Compound & Functional & Volume [Å³/atom] \\
\hline
m-ZrLi2O3 & r²SCAN & 10.1 \\